formula	space group	system	functional	remark	result
ScPt5Pd2	I4/mmm, No. 139	-	SOGGA	-	DOS within ~0.4 eV of EF 0.920 states/eV per atom
CaPd2InGa(100) surface	P4/nmm, No. 129	4.3 Å film	HSE	doubtful: it includes the strain energy of another functional's geometry	surface energy 0.91 J/m^2
BaAgGaGe2	I-4m2	-	GGA-PBEsol	-	DOS within ~0.4 eV of EF 0.309 states/eV per atom
Ba2ZnSi3	Fmmm, No. 69	neutral Si monovacancy (site 1 of 2), 24-atom cell, from the pure elements	MACE-MPA-0 (machine-learned potential)	-	formation enthalpy 1.53 eV
NbV5	P-3m1	(10-10) surface, 3.7 Å film	r²SCAN	-	DOS within ~0.2 eV of EF 1.470 states/eV per atom
TaWMoP3	R3, No. 146	vanadium replacing W, 1 in 4	rMS-RPBEl	doubtful: it includes the strain energy of another functional's geometry	energy of substitution -0.92 eV
RuRh2Pt6(100) surface	C2/m, No. 12	8.2 Å film	r²SCAN	-	surface energy 2.28 J/m^2
Zr3RuAl3Ge2	P31m, No. 157	Ga replacing Ge, 1 in 6	GGA-PBEsol	-	DOS within ~0.4 eV of EF 0.523 states/eV per atom
ReOCl4	I4, No. 79	N replacing O, 1 in 5	rVV10	doubtful: the moment doesn't fit the electron count, so bands are partly filled on this k-mesh	calculated max. energy gap near EF 0.643 eV; calculated E_LUMO − E_HOMO 0.000 eV
K3Sb2	C2/c, No. 15	-	GGA-PBEsol	-	elastic-constant Debye temperature TD 150.3 K
In5N2As2Sb	R3m, No. 160	-	GGA-PBEsol	-	E_form 0.16 eV per atom
MgAg2GeO4(100) surface	I-4, No. 82	7.5 Å film	LDA	-	valence band maximum below the vacuum level 6.43 eV